DFT results

Crystal & Symmetry & System & Theory & Result \\
\hline
Cu$_{2}$SiSe$_{1.875}$S$_{1.125}$ & Cc, monoclinic & random-alloy phase & HSE & gaps to the conduction edge at other points (zone-boundary point k = (0, 1, 0)) 2.00 eV; gaps to the conduction edge at other points (near k = (0.6, 0, −0.59)) 2.14 eV; gaps to the conduction edge at other points (zone-boundary point k = (0.5, 0.5, −0.5)) 2.23 eV \\
Ba$_{0.1}$Ca$_{0.9}$WO$_{4}$ & I4$_{1}$/a, tetragonal & random-alloy phase & HSE & gaps to the conduction edge at other points (near k = (0.4, 0.37, 1)) 5.96 eV; gaps to the conduction edge at other points (zone-boundary point k = (0, 0, 1)) 5.98 eV; gaps to the conduction edge at other points (near k = (0.3, 0.06, 1)) 6.06 eV \\
HfSe$_{1.5}$S$_{1.5}$ & P2$_{1}$/m, monoclinic & random-alloy phase & HSE & gaps to the conduction edge at other points (zone-boundary point k = (0.5, 0, −0.5)) 1.59 eV; gaps to the conduction edge at other points (zone-boundary point k = (0, 0, 0.5)) 1.63 eV \\
(Bi$_{0.625}$As$_{0.375}$)$_{2}$S$_{3}$ & Pnma, orthorhombic & random-alloy phase & HSE & gaps to the conduction edge at other points (zone-boundary point k = (0.5, 0, 0.5)) 2.18 eV; gaps to the conduction edge at other points (near k = (0, 0.26, 0)) 2.28 eV \\
Cu$_{0.875}$Ag$_{0.125}$AlTe$_{2}$ & I$\bar{4}$2d, tetragonal & random-alloy phase & HSE & gaps to the conduction edge at other points (near k = (0.06, 0, 1)) 2.34 eV; gaps to the conduction edge at other points (zone-boundary point k = (0.5, 0.5, 0)) 2.38 eV \\
Al0.108Ga0.892P & F-43m & random alloy & HSE & gaps to the conduction edge at other points (X) 2.28 eV; gaps to the conduction edge at other points (L) 2.60 eV \\
Pt(Se$_{0.3715}$S$_{0.6285}$)$_{2}$ & P$\bar{3}$m1, trigonal & random-alloy phase & HSE & gaps to the conduction edge at other points (near k = (0.28, 0.33, 0.05)) 1.00 eV; gaps to the conduction edge at other points (near k = (0.11, 0.17, 0.45)) 1.07 eV \\
Mo(S$_{0.6335}$Te$_{0.3665}$)$_{2}$ & P6$_{3}$/mmc, hexagonal & random-alloy phase & HSE & gaps to the conduction edge at other points (K) 1.47 eV \\
LiNb$_{0.625}$Ta$_{0.375}$O$_{3}$ & R3c, rhombohedral & random-alloy phase & HSE & gaps to the conduction edge at other points (Γ) 5.12 eV; gaps to the conduction edge at other points (near k = (0.23, 0.38, 1)) 5.13 eV; gaps to the conduction edge at other points (near k = (0.26, 0.27, 0.64)) 5.17 eV; gaps to the conduction edge at other points (zone-boundary point k = (0, 0.5, 1)) 5.20 eV; gaps to the conduction edge at other points (near k = (0.23, 0.13, 0.13)) 5.26 eV \\
Cu2Zn0.875Mg0.125SiS4 & Pmn21 & random alloy & HSE & gaps to the conduction edge at other points (near k = (0, 0, 0.4)) 3.04 eV; gaps to the conduction edge at other points (near k = (0, 0, 0.22)) 3.06 eV \\
HgSTe (Te content 76.2%) & P3$_{2}$21, trigonal & random-alloy phase & HSE & gaps to the conduction edge at other points (M) 1.36 eV \\
ZnGe(As$_{0.625}$P$_{0.375}$)$_{2}$ & I$\bar{4}$2d, tetragonal & random-alloy phase & HSE & gaps to the conduction edge at other points (zone-boundary point k = (0.5, 0.5, 0)) 1.54 eV; gaps to the conduction edge at other points (near k = (0.14, 0, 1)) 1.61 eV \\